Calculated properties

According to PET-OMat-S (machine-learned potential), a (100)-oriented surface of MgZn4Se4Te [Imm2] (t_film = 8.2 Å) has a surface energy of 0.3 J/m2.
According to DFT-PBEsol, In-site Mg in LaNi2In intermetallic [Pmma] (1/8 substitution) has a substitution energy of 0.5 eV.
According to PET-OMat-S (machine-learned potential), Rh4CoNi5 intermetallic [C2/m] has a formation energy of 0.0 eV/atom.
According to rMS-RPBEl, a (001)-oriented surface of Nb2Ni7 intermetallic [C2/m] (t_film = 5.9 Å) has a work function of 4.9 eV.
At the rMS-RPBEl level, WPd2 intermetallic [Immm] shows a density of states within about 0.2 eV of the Fermi level of 0.561 states/eV per atom and a mean Fermi velocity of 5.001 10⁵ m/s.
According to DFT-HSE06, F-site O (next to 1 Al) in Na2MgAlF7 (sodium magnesium aluminum fluoride) [Imma] (1/28 substitution) has a calculated widest gap near the Fermi level of 3.728 eV, a calculated gap between filled and empty levels of 3.728 eV, a net spin moment of the cell of 1 μB and a largest spin moment on one atom of 0.817 μB.
At the PET-OMat-S (machine-learned potential) level, Ir4CuGa3 intermetallic [I4/mmm] shows an elastic constant C44 of 95.24 GPa, a Poisson's ratio (Hill average) of 0.325, a longitudinal speed of sound in a polycrystal of 4.654 km/s, a transverse speed of sound in a polycrystal of 2.372 km/s and an elastic Debye temperature of 328.6 K.
According to HSE12, a (010)-oriented surface of BaMgF4 (barium magnesium tetrafluoride) [Cmc2_1] (t_film = 21.9 Å) has an electron affinity of 0.8 eV.
At the DFT-HSE06 level, a (11-20)-oriented surface of Y4ZnC2Bi [P-6m2] (t_film = 7.2 Å) shows a density of states within about 0.2 eV of the Fermi level of 0.262 states/eV per atom.
At the CHGNet 0.3.0 (machine-learned potential) level, FeCuSbAsO6 [R3] shows a shear modulus (Hill average) of 21.72 GPa, a Young's modulus (Hill average) of 61.22 GPa, an elastic constant C11 of 159.4 GPa, an elastic constant C12 of 127.0 GPa, an elastic constant C13 of 88.62 GPa and an elastic constant C33 of 121.1 GPa.
According to DFT-PBEsol, Ni-site Co (site 4 of 5) in PtNi7Ge8 (platinum nickel germanide) [Cm] (1/14 substitution) has a density of states within about 0.4 eV of the Fermi level of 0.316 states/eV per atom.
At the r2SCAN+SOC level, a neutral Pt antisite on the In site (next to 12 Pt) in Pt11In5 intermetallic [P2/m] (32-atom supercell) shows a density of states within about 0.4 eV of the Fermi level of 0.552 states/eV per atom.
At the rev-vdW-DF2 level, Pt substituting for Si in ThSi2-type YSi2 [I41/amd] (1 in 20) (remark: doubtful: it includes the strain energy of another functional's geometry) shows a substitution energy of -2.9 eV.
At the r2SCAN+D3(BJ) level, Se-site Bi (site 4 of 4) in ordered In0.5Ga0.5Se [P3m1] (1/16 substitution) shows a lattice constant a of 3.873 Å, a lattice constant c of 16.82 Å, a mean distance from the doped site to its 3 nearest neighbours of 2.904 Å and a change in volume per atom of 1.461 %.
At the r2SCAN+D3(BJ) level, the neutral Mo vacancy in TaMoS4 (tantalum molybdenum sulfide) [P-6m2] (24-atom simulation cell, with respect to the elemental phases) shows a formation energy of 7.1 eV.
According to r2SCAN+rVV10, Fr4RbBr5 (francium rubidium bromide) [Immm] has a formation energy of -2.1 eV/atom.
At the DFT (LDA) level, B substituting for Si in Zn2SiO5 [Imm2] (1 in 4) (remark: doubtful: it includes the strain energy of another functional's geometry) shows a substitution energy of 2.6 eV.
According to DFT-HSE06, O-site F (site 1 of 3) in BaPbHf2O6 (barium lead hafnium oxide) [Imm2] (1/18 substitution) has a calculated widest gap near the Fermi level of 4.429 eV and a calculated gap between filled and empty levels of 0.000 eV.
According to DFT-HSE06, La3PAs2 [Immm] (remark: doubtful: the gap is so narrow that the bands may be crossed or inverted) has a calculated band gap of 0.1 eV.
According to DFT-r2SCAN, a neutral Co vacancy (site 2 of 3) in Ti2MoCo9 [R3m] (36-atom cell) has a mean outward shift of the defect site's first shell of neighbours of -0.029 Å and a largest shift of a host atom of 0.151 Å.
At the DFT-PBEsol level, substitutional Ta in Ti (titanium) [Fm-3m] (1/27 substitution) shows a density of states within about 0.4 eV of the Fermi level of 1.622 states/eV per atom.
At the OFR2 level, Ga-site Si in RuPdGaAl intermetallic [F-43m] (1/8 substitution) (remark: doubtful: it includes the strain energy of another functional's geometry) shows a substitution energy of 0.3 eV.
At the DFT-PBEsol level, La2ScZn intermetallic [P4mm] shows a formation energy of -0.1 eV/atom.
At the DFT-r2SCAN level, ScCuZrSe4 (scandium copper zirconium selenide) [Imma] shows a lattice constant a of 7.717 Å, a lattice constant b of 7.742 Å and a lattice constant c of 10.91 Å.
At the rVV10 level, a sheet of InSbSe [Pm] (4 layers) (remark: doubtful) shows an electron affinity of 3.9 eV.
At the PBEsol+SOC level, a neutral U vacancy in UIrSi3 [I4mm] (25-atom cell) (remark: doubtful) shows a density of states within about 0.4 eV of the Fermi level of 1.040 states/eV per atom, a net spin moment of the cell of 5.316 μB, a largest spin moment on one atom of 1.271 μB and a largest orbital moment on one atom, in size of 1.820 μB.
According to DFT-HSE06, a (100)-oriented surface of W7Mo5 intermetallic [C2/m] (t_film = 13.3 Å) has a density of states within about 0.2 eV of the Fermi level of 0.478 states/eV per atom.
At the DFT-HSE06 level, a (110)-oriented surface of AuInSn intermetallic [F-43m] (t_film = 9.3 Å) (remark: doubtful) shows a work function of 4.3 eV.
At the bond-order (force field) level, a (100)-oriented surface of ZnTe (zinc telluride) [P4_2/mnm] (t_film = 14.8 Å) shows a surface energy of 0.5 J/m2. As measured, ZnTe (F-43m) has a surface energy of 0.56 J/m² ((110) face, fracture energy, fracture experiments).
According to DFT-r2SCAN, Sn-site Ga in Sr2Ni4SnAs3 (strontium nickel tin arsenide) [P-4m2] (1/4 substitution) has a lattice constant a of 4.223 Å, a lattice constant c of 9.930 Å, a mean distance from the doped site to its 4 nearest neighbours of 2.423 Å and a change in volume per atom of -1.219 %.
At the DFT-HSE06 level, a (100)-oriented surface of Ag3Cu4 intermetallic [I4/mmm] (t_film = 7.1 Å) (remark: doubtful: it includes the strain energy of another functional's geometry) shows a surface energy of 1.1 J/m2.
At the r2SCAN+SOC level, Al-site In (next to 6 Al, 3 Cu and 3 W) in WMoCu2Al8 intermetallic [P312] (1/24 substitution) shows a density of states within about 0.4 eV of the Fermi level of 0.534 states/eV per atom.